With HISS, we obtain for a (10-11)-oriented hexagonal Gd2O2S surface (11.8 Å film) an electron affinity of 1.35 eV. With DFT-HSE06, we obtain for a (010)-oriented Ag2SnSe2Te surface (Cmc21, no. 36) (3.8 Å film) an electron affinity of 3.86 eV. Calculations on a (100)-oriented Zn5S4Te surface (I-4, no. 82) (13.0 Å film) with PBEsol+D3 yield an electron affinity of 3.77 eV. With DFT-HSE06, we obtain for a (001)-oriented HfVO4 surface (P21/c, no. 14) (14.6 Å film) an electron affinity of 4.21 eV. With HSEsol, we obtain for the (001) surface of KSmF4 (Pnma) (7.7 Å film) an electron affinity of 2.34 eV. Calculations on a (100) film of Na4InBr5 (about 14 Å thick ({310} on the underlying cubic axes), with Li for the outermost Na) with DFT-HSE06 yield an electron affinity of 1.83 eV. With DFT-PBEsol, we obtain for a (010)-oriented HfZrO4 surface (Pc, no. 7) (10.1 Å film) an electron affinity of 3.67 eV. With MVS, we obtain for a free-standing 2D crystal of Pt2SSe3 (remark: doubtful) an electron affinity of 4.71 eV. With DFT (LDA), we obtain for a (110)-oriented Pb2SeO4F2 surface (C2/c, no. 15) (8.7 Å film) an electron affinity of 3.29 eV. With DFT-HSE06, we obtain for a (010)-oriented InAlPAs surface (Cm, no. 8) (6.1 Å film) an electron affinity of 4.59 eV. With DFT-HSE06, we obtain for the (001) surface of CuZrF6 (C2/m) (12.4 Å film) an electron affinity of 5.84 eV. Calculations on a (100)-oriented InAl5As6 surface (C2, no. 5) (6.1 Å film) with HSEsol yield an electron affinity of 4.81 eV. Calculations on the (010) surface of Ca2LaTaO6 (C2/m) (8.8 Å film) with HISS (remark: doubtful: the cells may differ in a second way, such as a distortion that only some of them made, so their differences needn't come from the stated change) yield an electron affinity of 3.24 eV. With DFT-r2SCAN, we obtain for the (11-20) surface of Al5P3AsSb (R3m) (4.0 Å film) an electron affinity of 3.64 eV. Calculations on a (11-20)-oriented HgAs2 surface (P-3m1, no. 164) (9.2 Å film) with optB88-vdW yield an electron affinity of 4.06 eV. With SOGGA, we obtain for the (11-20) surface of InAl3N2P2 (P3m1) (8.8 Å film) an electron affinity of 4.19 eV. Calculations on a sheet of AlAsSiS with DFT-HSE06 (remark: doubtful) yield an electron affinity of 3.79 eV. Calculations on a (001)-oriented RbClF surface (I4/mmm, no. 139) (9.2 Å film) with DFT-PBEsol yield an electron affinity of 2.86 eV. Calculations on a (010)-oriented KNaPdS2 surface (Cmc21, no. 36) (5.5 Å film) with DFT-HSE06 yield an electron affinity of 1.43 eV. With r²SCAN+rVV10, we obtain for the (110) surface of Ba2Zr3O8 (C2/m) (5.7 Å film) an electron affinity of 1.35 eV. Calculations on a (010)-oriented SnTiO3 surface (P21/m, no. 11) (3.7 Å film) with MS1 yield an electron affinity of 2.96 eV. Calculations on a (010)-oriented EuH2 surface (Pnma, no. 62) (5.4 Å film) with DFT-HSE06 yield an electron affinity of 1.10 eV. Calculations on a (010)-oriented CaAg2GeF8 surface (Cmmm, no. 65) (3.8 Å film) with DFT-r2SCAN yield an electron affinity of 3.82 eV. With HSE06+D3, we obtain for a free-standing 2D crystal of Sn3S4Se2 (R3, no. 146) (3 layers) (remark: doubtful) an electron affinity of 4.83 eV. Calculations on a (010)-oriented AgGeSiP3 surface (Cm, no. 8) (7.5 Å film) with WC yield an electron affinity of 5.03 eV. With DFT-r2SCAN, we obtain for the (100) surface of BaCrO4 (Pnma) (4.5 Å film) an electron affinity of 3.77 eV. With HISS, we obtain for a (100)-oriented Ag2InGaTe4 surface (I-42m, no. 121) (9.4 Å film) an electron affinity of 3.96 eV. Calculations on the (11-20) surface of PbSnTe2 (R-3m) (4.5 Å film) with DFT (LDA) yield an electron affinity of 3.98 eV. Calculations on a (100)-oriented BeZn3Te4 surface (I-42m, no. 121) (11.9 Å film) with HISS yield an electron affinity of 4.33 eV. With HLE16, we obtain for a (100)-oriented Rb3Mn2Br7 surface (I4/mmm, no. 139) (7.9 Å film) (remark: not the ground state) an electron affinity of 4.34 eV. With HSE06@PBE, we obtain for a (010)-oriented AgBi2S3Cl surface (P21/m, no. 11) (9.9 Å film) an electron affinity of 3.85 eV. With DFT-r2SCAN, we obtain for a (010)-oriented B3NPAs surface (Cm, no. 8) (7.4 Å film) an electron affinity of 4.22 eV.